ScVN2 (I41/amd) / r²SCAN / highest Γ-point phonon frequency without LO–TO splitting 587 cm-1
Mo8 N12 Ni3 (P-31m, #162) / r²SCAN / highest Γ-point phonon frequency without LO–TO splitting 708 cm-1